Calculated properties

## NbW3 (Fm-3m), (110) surface, 4.5 Å film
DFT (r2SCAN) results
work function φ: 4.5 eV

## Ga3Al2As5 (I-4m2), (100) surface, 8.0 Å film
DFT (r2SCAN) results
E_vac − E_CBM: 4.0 eV

## tetragonal La2IrRhB2N2(001) surface (P-4m2), 15.0 Å film
rev-vdW-DF2 results
work function φ: 2.4 eV

## tetragonal Cs2CaI4(100) surface (I4/mmm), 9.1 Å film
DFT-PBEsol results
surface energy γ: 0.1 J/m2

## Cu2GeS3 (Imm2), (010) surface, 5.5 Å film
SG4 results
E_vac − E_CBM: 4.7 eV

## trigonal CsCaSbBr6(11-20) surface (P312), 3.7 Å film
hybrid DFT (HSE06) results
ionization potential (IP): 6.8 eV

## orthorhombic SnGe2Si5 (Pmm2), As-on-Ge substitution (site 2 of 2), 1 in 8
hybrid DFT (HSE06) results
computed widest gap in the density of states around EF: 0.637 eV
computed energy of the lowest unoccupied state relative to the highest occupied state: 0.000 eV

## tetragonal Sc2ZrIn (I4/mmm)
BEEF-vdW results
cell volume per atom: 23 Å3/atom